DFT results

When CuBe₇Zn₄ (R3̄m, rhombohedral) is calculated with r2SCAN, the density is 5.31 g/cm³, the energy above competing phases is 35 meV/atom, the cohesive energy is 3.04 eV/atom and the states at Fermi level is 0.21 per eV per atom.

We ran r2SCAN on CsLi₅Nb₆O₁₂ (P3̄, trigonal) and found that its density is 5.39 g/cm³ and its cohesive energy is 5.87 eV/atom.

We ran r2SCAN on CsPd₂As₂ (Pnma, orthorhombic) and found that its density is 5.70 g/cm³, its energy above competing phases is 98 meV/atom, its cohesive energy is 3.39 eV/atom and its states at Fermi level is 0.20 per eV per atom.

When Hf₃TeSe (I4mm, tetragonal) is calculated with r2SCAN+rVV10, the density is 10.89 g/cm³, the energy above competing phases is 26 meV/atom, the cohesive energy is 5.94 eV/atom and the states at Fermi level is 0.36 per eV per atom.

We ran r2SCAN on Fe₃CoSi₄ (R3, rhombohedral) and found that its density is 6.52 g/cm³, its energy above competing phases is -2 meV/atom, its cohesive energy is 5.01 eV/atom and its states at Fermi level is 0.40 per eV per atom.

We ran r2SCAN on Hg₂Pt₃S₈ (R3̄m, rhombohedral) and found that its density is 7.50 g/cm³, its energy above competing phases is 114 meV/atom and its cohesive energy is 3.47 eV/atom.

We ran r2SCAN+rVV10 on Sn2Se3 (Pnma) and found that its density is 5.84 g/cm³, its energy above competing phases is 6 meV/atom and its cohesive energy is 3.46 eV/atom.

We ran r2SCAN on ordered K₀.₄Na₀.₆ (P4₂/mnm, tetragonal) and found that its density is 0.94 g/cm³, its energy above competing phases is 43 meV/atom, its cohesive energy is 0.95 eV/atom and its states at Fermi level is 0.54 per eV per atom.

We ran r2SCAN+rVV10 on ordered MgSnAs₀.₅P₁.₅ (C2, monoclinic) and found that its density is 3.71 g/cm³, its energy above competing phases is 2 meV/atom and its cohesive energy is 3.44 eV/atom.

When Ba₂BiInSe₅ (Pnma, orthorhombic) is calculated with r2SCAN+rVV10, the density is 5.87 g/cm³, the energy above competing phases is 49 meV/atom and the cohesive energy is 3.98 eV/atom. Measurements on Ba2BiInSe5 (Cmc21) find a density of 6.049 g/cm³ (single crystal, 293 K, X-ray density, single-crystal X-ray diffraction).

When Sr₂RhTaO₆ (P2₁/c, monoclinic) is calculated with r2SCAN, the density is 7.36 g/cm³, the energy above competing phases is -33 meV/atom and the cohesive energy is 6.13 eV/atom.

We ran r2SCAN on Cs4TiO4 (P21/c) and found that its density is 4.79 g/cm³, its energy above competing phases is -33 meV/atom and its cohesive energy is 4.30 eV/atom.